compound	system	theory	remark	result
Y$_2$Si$_2$O$_7$ with an amorphous structure	one triplet O2 molecule	PBE0-D3(BJ) on r2SCAN+rVV10 geometries	not checked against measurements; a learned potential made the glass; the search can miss sites where the gas takes an electron or reacts; in some cells a lower path may be missing, or what the saddle joins is unconfirmed, or the barrier is only a lower bound for its path, or the gas is partly an ion, which semilocal DFT favours, or some of the gas's spin passes to the glass, or one of the path's saddles is unconfirmed, so the barrier may be too low, or the top is approximate, as no saddle converged	barrier to permeation (highest point of the easiest path through the glass, relative to the free gas, median over 5 cells) 3.16 eV; barrier to diffusion (highest point of the easiest path through the glass, relative to the lowest site, median over 5 cells) 2.70 eV
amorphous ZrSiO4	one H2O molecule, at one cell's bottleneck, in a ring of 2 Zr, 4 Si and 6 O atoms, centred 2.05 Å from the nearest atom of the undisturbed glass, closest contact H to O 1.90 Å	rev-vdW-DF2 on r2SCAN+rVV10 geometries	not checked against measurements; a learned potential made the glass; bonds of the glass change; for the intact gas, which may also react with the glass; one of the path's saddles is unconfirmed, so the barrier may be too low; a lower path may be missing	barrier to permeation (highest point of the easiest path through the glass, relative to the free gas) 0.50 eV; barrier to diffusion (highest point of the easiest path through the glass, relative to the lowest site) 1.38 eV
SnO$_2$ with an amorphous structure	one Ar atom, at one cell's bottleneck, in a ring of 5 Sn and 5 O atoms, centred 1.59 Å from the nearest atom of the undisturbed glass, closest contact Ar to O 2.43 Å	rev-vdW-DF2 on r2SCAN+rVV10 geometries	not checked against measurements; a learned potential made the glass; bonds of the glass change; a lower path may be missing	barrier to permeation (highest point of the easiest path through the glass, relative to the free gas) 5.16 eV; barrier to diffusion (highest point of the easiest path through the glass, relative to the lowest site) 2.92 eV
amorphous Na2Si2O5	one H2O molecule, at one cell's bottleneck, in a ring of 1 Na, 6 Si and 7 O atoms, centred 1.18 Å from the nearest atom of the undisturbed glass, closest contact H to O 1.43 Å	PBE0-D3(BJ) on r2SCAN+rVV10 geometries	not checked against measurements; a learned potential made the glass; bonds of the glass change; for the intact gas, which may also react with the glass; one of the path's saddles is unconfirmed, so the barrier may be too low; a lower path may be missing	barrier to permeation (highest point of the easiest path through the glass, relative to the free gas) 0.24 eV; barrier to diffusion (highest point of the easiest path through the glass, relative to the lowest site) 1.57 eV
a-SiO_x with x = 1.5 (simulation cell: Si$_{44}$O$_{66}$)	one He atom, at one cell's bottleneck, in a ring of 8 Si and 7 O atoms, centred 1.93 Å from the nearest atom of the undisturbed glass, closest contact He to O 2.25 Å	PBE0-D3(BJ) on r2SCAN+rVV10 geometries	not checked against measurements; the glass is a bond-switching model	barrier to permeation (highest point of the easiest path through the glass, relative to the free gas) 0.48 eV; barrier to diffusion (highest point of the easiest path through the glass, relative to the lowest site) 0.53 eV
amorphous GeO2	one Ar atom, at one cell's bottleneck, in a ring of 7 Ge and 7 O atoms, centred 2.11 Å from the nearest atom of the undisturbed glass, closest contact Ar to O 2.73 Å	r2SCAN on r2SCAN+rVV10 geometries	not checked against measurements; a learned potential made the glass	barrier to permeation (highest point of the easiest path through the glass, relative to the free gas) 0.98 eV; barrier to diffusion (highest point of the easiest path through the glass, relative to the lowest site) 1.00 eV
low-density amorphous SiO$_2$	one NO molecule, at one cell's bottleneck, in a ring of 9 Si and 9 O atoms, centred 2.59 Å from the nearest atom of the undisturbed glass, closest contact O to O 2.72 Å	r2SCAN+rVV10	not checked against measurements; the glass is a bond-switching model; the search can miss sites where the gas takes an electron or reacts	barrier to permeation (highest point of the easiest path through the glass, relative to the free gas) -0.14 eV; barrier to diffusion (highest point of the easiest path through the glass, relative to the lowest site) 0.14 eV; zero-point correction to the barrier to permeation 0.02 eV
MgAl$_2$O$_4$ with an amorphous structure	one H2O molecule, one amorphous cell, at the diffusion path's bottleneck, nearest atom 1.65 Å from its center in the gas-free matrix, minimum penetrant–matrix distance H–O 1.27 Å	PBE0-D3(BJ) on r2SCAN+rVV10 geometries	not checked against measurements; a learned potential made the glass; bonds of the glass change; for the intact gas, which may also react with the glass; the gas reacts beyond the saddle	barrier to permeation (highest point of the easiest path through the glass, relative to the free gas) 1.92 eV; barrier to diffusion (highest point of the easiest path through the glass, relative to the lowest site) 2.36 eV
HfAl$_2$O$_5$ with an amorphous structure	one Ar atom, at one cell's bottleneck, in a ring of 4 Al, 1 Hf and 5 O atoms, centred 1.89 Å from the nearest atom of the undisturbed glass, closest contact Ar to Al 2.35 Å	r2SCAN on r2SCAN+rVV10 geometries	not checked against measurements; a learned potential made the glass; bonds of the glass change; one of the path's saddles is unconfirmed, so the barrier may be too low	barrier to permeation (highest point of the easiest path through the glass, relative to the free gas) 5.22 eV; barrier to diffusion (highest point of the easiest path through the glass, relative to the lowest site) 3.84 eV
TiSi$_2$O$_6$ with an amorphous structure	one Ne atom, at one cell's bottleneck, in a ring of 1 Ti, 7 Si and 8 O atoms, centred 1.75 Å from the nearest atom of the undisturbed glass, closest contact Ne to O 2.46 Å	rev-vdW-DF2 on r2SCAN+rVV10 geometries	not checked against measurements; a learned potential made the glass	barrier to permeation (highest point of the easiest path through the glass, relative to the free gas) 0.53 eV; barrier to diffusion (highest point of the easiest path through the glass, relative to the lowest site) 0.63 eV
amorphous WO3	one H2 molecule, at one cell's bottleneck, centred 3.05 Å from the nearest atom of the undisturbed glass, closest contact H to O 3.07 Å	r2SCAN on r2SCAN+rVV10 geometries	not checked against measurements; a learned potential made the glass; its cells are open ones, with large voids; a lower path may be missing; the top is approximate, as no saddle converged	barrier to permeation (highest point of the easiest path through the glass, relative to the free gas) -0.01 eV
amorphous Sc2O3	one He atom, at one cell's bottleneck, in a ring of 4 Sc and 4 O atoms, centred 1.5 Å from the nearest atom of the undisturbed glass, closest contact He to O 2.04 Å	r2SCAN+rVV10	not checked against measurements; a learned potential made the glass	barrier to permeation (highest point of the easiest path through the glass, relative to the free gas) 1.36 eV; barrier to diffusion (highest point of the easiest path through the glass, relative to the lowest site) 0.90 eV; zero-point correction to the barrier to permeation 0.08 eV
GeS$_2$ with an amorphous structure	one Ne atom, at one cell's bottleneck, in a ring of 9 Ge and 8 S atoms, centred 2.4 Å from the nearest atom of the undisturbed glass, closest contact Ne to S 2.84 Å	PBE0-D3(BJ) on r2SCAN+rVV10 geometries	not checked against measurements; a learned potential made the glass; the top is approximate, as no saddle converged	barrier to permeation (highest point of the easiest path through the glass, relative to the free gas) 0.33 eV
Hf$_2$Si$_2$O$_5$N$_2$ with an amorphous structure	one He atom, at one cell's bottleneck, in a ring of 2 Hf, 2 Si, 1 N and 3 O atoms, centred 1.87 Å from the nearest atom of the undisturbed glass, closest contact He to O 2.06 Å	r2SCAN+rVV10	not checked against measurements; a learned potential made the glass	barrier to permeation (highest point of the easiest path through the glass, relative to the free gas) 1.36 eV; barrier to diffusion (highest point of the easiest path through the glass, relative to the lowest site) 1.41 eV; zero-point correction to the barrier to permeation 0.08 eV
MgSiO$_3$ with an amorphous structure	one Ar atom, at one cell's bottleneck, in a ring of 2 Mg, 4 Si and 6 O atoms, centred 1.75 Å from the nearest atom of the undisturbed glass, closest contact Ar to O 2.41 Å	r2SCAN on r2SCAN+rVV10 geometries	not checked against measurements; a learned potential made the glass	barrier to permeation (highest point of the easiest path through the glass, relative to the free gas) 3.67 eV; barrier to diffusion (highest point of the easiest path through the glass, relative to the lowest site) 2.70 eV
GeSe with an amorphous structure	one H2 molecule	r2SCAN+rVV10	not checked against measurements; a learned potential made the glass; in some cells the top is approximate, as no saddle converged, or a lower path may be missing	barrier to permeation (highest point of the easiest path through the glass, relative to the free gas, median over 5 cells) 0.73 eV; barrier to permeation with zero-point energy (highest point of the easiest path through the glass, relative to the free gas, median over 5 cells) 0.83 eV; barrier to diffusion (highest point of the easiest path through the glass, relative to the lowest site, median over 5 cells) 0.75 eV; barrier to diffusion with zero-point energy (highest point of the easiest path through the glass, relative to the lowest site, median over 5 cells) 0.78 eV
silicon-rich hydrogenated amorphous silicon nitride (SiN:H) with 13% H (modelled as Si52N56H16)	one H2 molecule, at one cell's bottleneck, centred 1.35 Å from the nearest atom of the undisturbed glass, closest contact H to H 1.55 Å	rev-vdW-DF2 on r2SCAN+rVV10 geometries	not checked against measurements; the glass is a bond-switching model; what the saddle joins is unconfirmed; a lower path may be missing; the top is approximate, as no saddle converged	barrier to permeation (highest point of the easiest path through the glass, relative to the free gas) 2.07 eV; barrier to diffusion (highest point of the easiest path through the glass, relative to the lowest site) 2.16 eV
amorphous SiOₓ with x = 1.75 (modelled as Si40O70)	one HF molecule, at one cell's bottleneck, in a ring of 7 Si and 5 O atoms, centred 2 Å from the nearest atom of the undisturbed glass, closest contact H to O 1.42 Å	PBE0-D3(BJ) on r2SCAN+rVV10 geometries	not checked against measurements; the glass is a bond-switching model	barrier to permeation (highest point of the easiest path through the glass, relative to the free gas) 0.47 eV; barrier to diffusion (highest point of the easiest path through the glass, relative to the lowest site) 0.95 eV
As$_2$Se$_3$ with an amorphous structure	one NO molecule, one amorphous cell, at the diffusion path's bottleneck, nearest atom 1.83 Å from its center in the gas-free matrix, minimum penetrant–matrix distance N–Se 2.56 Å	r2SCAN+rVV10	not checked against measurements; a learned potential made the glass; the search can miss sites where the gas takes an electron or reacts; a lower path may be missing	barrier to permeation (highest point of the easiest path through the glass, relative to the free gas) 0.57 eV; barrier to diffusion (highest point of the easiest path through the glass, relative to the lowest site) 0.88 eV; zero-point correction to the barrier to permeation 0.03 eV
Y$_2$O$_3$ with an amorphous structure	one N2 molecule, at one cell's bottleneck, in a ring of 4 Y and 4 O atoms, centred 1.4 Å from the nearest atom of the undisturbed glass, closest contact N to O 2.30 Å	r2SCAN+rVV10	not checked against measurements; a learned potential made the glass; bonds of the glass change; one of the path's saddles is unconfirmed, so the barrier may be too low; a lower path may be missing	barrier to permeation (highest point of the easiest path through the glass, relative to the free gas) 3.32 eV; barrier to diffusion (highest point of the easiest path through the glass, relative to the lowest site) 3.05 eV; zero-point correction to the barrier to permeation 0.06 eV
amorphous TiO2	one triplet O2 molecule, at one cell's bottleneck, in a ring of 6 Ti and 6 O atoms, centred 1.53 Å from the nearest atom of the undisturbed glass, closest contact O to O 2.27 Å	r2SCAN on r2SCAN+rVV10 geometries	not checked against measurements; a learned potential made the glass; bonds of the glass change; the search can miss sites where the gas takes an electron or reacts; a lower path may be missing	barrier to permeation (highest point of the easiest path through the glass, relative to the free gas) 3.43 eV; barrier to diffusion (highest point of the easiest path through the glass, relative to the lowest site) 2.33 eV
amorphous Ta2O5	one Ne atom, at one cell's bottleneck, in a ring of 5 Ta and 5 O atoms, centred 1.49 Å from the nearest atom of the undisturbed glass, closest contact Ne to O 2.24 Å	r2SCAN on r2SCAN+rVV10 geometries	not checked against measurements; a learned potential made the glass; bonds of the glass change; the barrier is only a lower bound for its path; the top is approximate, as no saddle converged	barrier to permeation (highest point of the easiest path through the glass, relative to the free gas) 1.74 eV; barrier to diffusion (highest point of the easiest path through the glass, relative to the lowest site) 1.82 eV
Nb$_2$O$_5$ with an amorphous structure	one Kr atom, one amorphous cell, at the diffusion path's bottleneck, nearest atom 1.54 Å from its center in the gas-free matrix, minimum penetrant–matrix distance Kr–O 2.62 Å	PBE0-D3(BJ) on r2SCAN+rVV10 geometries	not checked against measurements; a learned potential made the glass; bonds of the glass change; the gas only turns or shifts at the saddle	barrier to permeation (highest point of the easiest path through the glass, relative to the free gas) 3.08 eV; barrier to diffusion (highest point of the easiest path through the glass, relative to the lowest site) 3.15 eV